First-principles data

According to DFT (PBEsol), CaAlLaGa (space group F-43m) (on the lattice of CaMgLaGa) has a D(E) averaged from about 0.2 eV below to about 0.2 eV above E$_F$ of 0.781 states/eV per atom, an average v$_F$ of 4.489 10⁵ m/s, a directionally averaged bare plasma frequency of 4.413 eV and a mean ρ$_0$ × λ over crystal directions of 13.25 10⁻¹⁶ Ω m².

At the DFT (PBEsol) level, AuLaPtZn (space group R3m, No. 160) shows a D(E) averaged from about 0.2 eV below to about 0.2 eV above E$_F$ of 0.430 states/eV per atom, an average v$_F$ of 6.162 10⁵ m/s, a Voigt–Reuss–Hill shear modulus of 34.78 GPa, a Hill-averaged Young's modulus of 93.61 GPa, an elastic stiffness c11 of 163.1 GPa and an elastic stiffness c12 of 87.27 GPa.

At the BEEF-vdW level, Ge$_2$NbTiY$_2$ (space group P-4m2, No. 115) (using the Sc$_2$TiNbGe$_2$ cell parameters) shows a D(E) averaged from about 0.2 eV below to about 0.2 eV above E$_F$ of 0.922 states/eV per atom and a highest spin magnetic moment among all atomic sites of 0.003 μ_B.

According to DFT (r2SCAN), anti-CdI2-type OTi$_2$ (space group P-3m1, No. 164) (uniaxial strain ∥ [1-100]: -2%) has a D(E) averaged from about 0.2 eV below to about 0.2 eV above E$_F$ of 0.332 states/eV per atom, an average v$_F$ of 4.144 10⁵ m/s, an elastic strain energy of 4.582 meV/atom and an axial stress under uniaxial loading (tensile positive) of -5.941 GPa.

At the DFT (r2SCAN) level, V6IrNi (space group Pm-3) shows a D(E) averaged from about 0.2 eV below to about 0.2 eV above E$_F$ of 0.960 states/eV per atom.

According to DFT (r2SCAN), NbTiSi2 (space group Amm2) has a D(E) averaged from about 0.2 eV below to about 0.2 eV above E$_F$ of 0.564 states/eV per atom, an average v$_F$ of 3.942 10⁵ m/s, a directionally averaged bare plasma frequency of 4.304 eV and a mean ρ$_0$ × λ over crystal directions of 12.47 10⁻¹⁶ Ω m².

According to hybrid DFT (HSE06), B19 WIr (space group Pmma) (-0.75% biaxial strain in the (100) plane) has a D(E) averaged from about 0.2 eV below to about 0.2 eV above E$_F$ of 0.482 states/eV per atom, an average v$_F$ of 6.573 10⁵ m/s, an elastic strain energy of 3.813 meV/atom and an avg. in-plane stress (+ = tension) of -5.681 GPa.

At the HSE12+SOC level, LaAgZnGa2 (space group I-4m2) shows a D(E) averaged from about 0.2 eV below to about 0.2 eV above E$_F$ of 0.286 states/eV per atom.